crystal & symmetry & case & theory & work function [eV] \\
\hline
(110) Co$_{2}$ZnSi surface & P4/mmm, no. 123 & 15.2 Å slab & r²SCAN+rVV10 & 4.98 \\
(11$\bar{2}$0) BaPtZnIn surface & R3m, no. 160 & 4.5 Å slab & HSE06 & 2.77 \\